DFT results

Task: estimate the one-shot HSE06 on r2SCAN+rVV10 orbitals and geometries result for a free-standing ($\bar{1}$11) slab of monoclinic (P21/c) ZrO$_2$ with 6 cation layers (bare, doped with 1 Sr for Zr and 1 O vacancy per 44 Å² cell, dopants in the outermost cation layer) (remark: not checked against measurements).
Answer: solution energy relative to rock-salt SrO and monoclinic ZrO$_2$ -0.937 eV per Sr